formula & space group & case & method & result & measured \\
\hline
(110)-oriented Mo$_2$W$_3$ surface & C2/m & 12.6 Å film & PBEsol & mean NN distance 2.629 Å; slab thickness between the outermost nuclei 11.44 Å; separation of the closest pair of atoms 2.541 Å & - \\
BVS4 & I-4 & - & PBEsol & E$_{form}$ -0.4 eV atom⁻¹ & - \\
4H-SnS2 & P63mc & - & PBE+D3 & calculated minimum direct band gap 1.460 eV & SnS2 (CdI2 type (C6), P-3m1): smallest direct gap 2.88 eV (direct transition, optical absorption) \\
SnGe$_3$Si$_2$N$_8$ & Pm & - & HSE06 & calculated largest gap near E$_F$ 3.707 eV; calculated E$_{gap}$ (HOMO-LUMO) 3.707 eV & - \\